At the r2SCAN+rVV10 level, W3MoSe2S6 (P3m1) shows a distance to the next valence band of 0.08 eV.